DFT results

formula; symmetry; system; lab value; functional; remark; result
Fe; -; film with its surfaces parallel to the (001) planes, ~7 Å thick, outermost Fe replaced by Ti; -; RPBE; -; "average DOS within approximately ±0.2 eV of the Fermi level 1.193 states/eV per atom; spin polarization P close to the Fermi level 14.74 %; highest spin moment of any atom 2.779 μB"
rutile WO2; #136; -; -; BLYP; -; average DOS within approximately ±0.2 eV of the Fermi level 0.252 states/eV per atom
epsilon-Cu3Sn; #59; (100) facet, 6.4 Å thick film; -; LDA; -; average DOS within approximately ±0.2 eV of the Fermi level 0.352 states/eV per atom
monoclinic NbMoS4; #8; freestanding sheet, 1-layer; -; rVV10; -; average DOS within approximately ±0.2 eV of the Fermi level 0.554 states/eV per atom
tetragonal RuPd2NiGe2; #115; -; -; PBEsol; -; "average DOS within approximately ±0.2 eV of the Fermi level 0.755 states/eV per atom; modulus of rigidity (Hill average) 43.01 GPa; Hill Young's modulus EH 119.8 GPa; elastic constant C11 208.2 GPa; elastic constant C12 168.6 GPa; elastic constant C13 162.4 GPa"
hexagonal MoP; #187; (11-20) facet, 6.4 Å thick film; -; rev-vdW-DF2; -; average DOS within approximately ±0.2 eV of the Fermi level 0.755 states/eV per atom
TaNiB2; -; film with its surfaces parallel to the (001) planes, ~8 Å thick, outermost Ni replaced by Pd; -; PBEsol; -; average DOS within approximately ±0.2 eV of the Fermi level 0.517 states/eV per atom
tetragonal BaRh2AsP; #107; (100) facet, 4.0 Å thick film; -; PBEsol; -; average DOS within approximately ±0.2 eV of the Fermi level 1.044 states/eV per atom
monoclinic Co3Pd4; #12; (100) facet, 15.7 Å thick film; -; PBEsol; -; "average DOS within approximately ±0.2 eV of the Fermi level 1.094 states/eV per atom; spin polarization P close to the Fermi level -76.50 %; highest spin moment of any atom 1.978 μB"
monoclinic CoNiGeSi; #11; (001) facet, 5.8 Å thick film; -; LDA; -; average DOS within approximately ±0.2 eV of the Fermi level 0.576 states/eV per atom
LaGaAl; -; film with its surfaces parallel to the (100) planes, around 13 Å in thickness, indices relative to the ordered structure's axes, outermost Al exchanged for Sn; -; PBE; -; average DOS within approximately ±0.2 eV of the Fermi level 0.934 states/eV per atom
monoclinic TaSnS4; #10; freestanding sheet, 2L; -; PBE+D3(BJ); -; average DOS within approximately ±0.2 eV of the Fermi level 0.413 states/eV per atom
rhombohedral Ca2N; #166; (11-20) facet, 3.6 Å thick film; -; LDA; -; average DOS within approximately ±0.2 eV of the Fermi level 0.303 states/eV per atom
HfZrSiGe; Pmn21; -; -; PBE; -; average DOS within approximately ±0.2 eV of the Fermi level 0.214 states/eV per atom
TiPtSi2; -; film with its surfaces parallel to the (010) planes, around 11 Å in thickness, indices relative to the ordered structure's axes, outermost Si exchanged for Al; -; PBEsol; -; average DOS within approximately ±0.2 eV of the Fermi level 0.746 states/eV per atom
monoclinic TiSnS4; #12; freestanding sheet, 2L; -; rev-vdW-DF2; doubtful; average DOS within approximately ±0.2 eV of the Fermi level 0.148 states/eV per atom
trigonal Pt2NiCuAl5; #156; -; -; r²SCAN; -; average DOS within approximately ±0.2 eV of the Fermi level 0.479 states/eV per atom
tetragonal ZrHfN2; #123; (110) facet, 6.8 Å thick film; -; r²SCAN; doubtful; average DOS within approximately ±0.2 eV of the Fermi level 0.346 states/eV per atom
WCrGe2Si2; Amm2; (010) surface, 4.6 Å film; -; PBE; doubtful; average DOS within approximately ±0.2 eV of the Fermi level 0.975 states/eV per atom
orthorhombic Ni3Fe; #59; -; Ni3Fe (Pm-3m): ordered moment = 3 μB (for Fe, ordered alloy, approximate value, neutron scattering); PW91; -; "average DOS within approximately ±0.2 eV of the Fermi level 0.837 states/eV per atom; spin polarization P close to the Fermi level -62.79 %; highest spin moment of any atom 2.726 μB"
rhombohedral HfZrCO; #160; (11-20) facet, 6.5 Å thick film; -; PBEsol; -; average DOS within approximately ±0.2 eV of the Fermi level 0.556 states/eV per atom
orthorhombic TiVO4; #65; (010) facet, 9.7 Å thick film; -; r²SCAN; -; "average DOS within approximately ±0.2 eV of the Fermi level 0.266 states/eV per atom; spin polarization P close to the Fermi level 100 %; highest spin moment of any atom 1.108 μB"
HfTiSi2; -; film with its surfaces parallel to the (010) planes, approximately 10 Å thick, indexed in the unit cell of the ordered structure; -; LDA; -; average DOS within approximately ±0.2 eV of the Fermi level 0.713 states/eV per atom
tetragonal La2AuZn; #123; (110) facet, 10.7 Å thick film; -; PBE; -; average DOS within approximately ±0.2 eV of the Fermi level 0.997 states/eV per atom